Compound; System; Functional; net Bader charge on Hf in the ground state [e]; Δq_Bader(Hf) relative to the pristine bulk [e]
monoclinic HfO2; substitutional Ru impurity at the Hf site, charge -2, atom: Hf with 7 O at 1.97 to 2.28 Å, 3.9 Å from the defect; r²SCAN; 2.61; -0.04